{"formula": "A15 Cr3Ir", "case": "Ru_Ir defect, doped with 25% ruthenium", "xc": "GGA-PBEsol", "density of states N(E) averaged over approximately EF ± 0.4 eV [states/eV per atom]": 1.349}
{"formula": "HfZr2N3", "sg": "P-3m1", "case": "Nb_Hf defect, substitution level 1/4", "xc": "r²SCAN", "density of states N(E) averaged over approximately EF ± 0.4 eV [states/eV per atom]": 0.308}